{"formula": "MoNbCN", "sg": "R3m", "case": "at 3 GPa", "xc": "PBE", "atomic volume [Å^3/atom]": 11}
{"formula": "trigonal CaNbAsO₆", "sg": "P312, trigonal", "xc": "HSE06@PBE", "computed Eg (direct) [eV]": 4.290}
{"formula": "orthorhombic Ca₃PSb", "sg": "Pmm2, orthorhombic", "xc": "HSE06", "remark": "doubtful: the step to a band edge, which was taken from another method's bands, may not hold here", "computed electronic band gap [eV]": 0.9}
{"formula": "tetragonal KMnP", "sg": "P4/nmm, tetragonal", "case": "(001) biaxial strain, ε = +1.5%", "xc": "PET-OMat-S (machine-learned potential)", "remark": "not the ground state", "ΔE vs. the undeformed cell [meV/atom]": 1.690, "half-trace of the in-plane stress tensor (compression negative) [GPa]": 0.598}
{"formula": "ScBiSe₂Te", "case": "two-dimensional crystal", "xc": "PBEsol", "computed electronic band gap [eV]": 1.4}
{"formula": "hexagonal CrNbC₂", "sg": "P6̄m2, hexagonal", "xc": "PBEsol", "ΔHf [eV per atom]": -0.1}
{"formula": "orthorhombic PbTiO₃", "sg": "Amm2, orthorhombic", "experiment": "PbTiO3 (P4mm): density = 7.9 g/cm³ (single crystal)", "xc": "PBE", "ρ [g/cc]": 7.719, "mean NN distance [Å]": 1.986, "a [Å]": 3.913, "lattice parameter b [Å]": 5.694, "c [Å]": 5.852, "average distance from the Ti site to its 6 nearest neighbors [Å]": 2.030}
{"formula": "triclinic ordered Si₂.₇₅Ge₀.₂₅N₄", "sg": "P1, triclinic", "case": "uniaxial strain ∥ [001]: +2%", "xc": "SevenNet-l3i5+D3(BJ) (machine-learned potential)", "ΔE vs. the undeformed cell [meV/atom]": 4.195, "stress along the uniaxial loading direction (positive for tension) [GPa]": 6.337}
{"formula": "orthorhombic ZrWS₂", "sg": "Pmm2, orthorhombic", "xc": "PBE", "ΔHf [eV per atom]": -0.8}
{"formula": "chalcopyrite AgAlSe2", "sg": "I-42d", "xc": "PBE+D3(BJ)", "lowest zone-center optical phonon frequency (negative if imaginary) [cm⁻¹]": 19.43}
{"formula": "hexagonal NbSSe", "sg": "P6̄m2, hexagonal", "case": "uniaxial strain ∥ [11̄00]: +0.5%", "xc": "PBE+D3(BJ)", "atomic volume [Å^3/atom]": 20}
{"formula": "trigonal ZrSnSSe₃", "sg": "P3m1, trigonal", "case": "+2.4% (0001) biaxial strain, out-of-plane dimension fixed", "xc": "HSE06@PBE", "computed electronic band gap [eV]": 1.4}